DFT results

O-vacancy defect near the interface of an amorphous HfO2 film on amorphous In2O3, 0.3 Å into the amorphous In2O3 from interface 2, at a site bonded to 2 Hf + 2 In; r2SCAN meta-GGA (remark: one site in one model; shallow levels aren't counted; the defect moves or rebonds away from this site; a lower structure may be missing); charge state stable throughout the band gap of amorphous In2O3: 2 e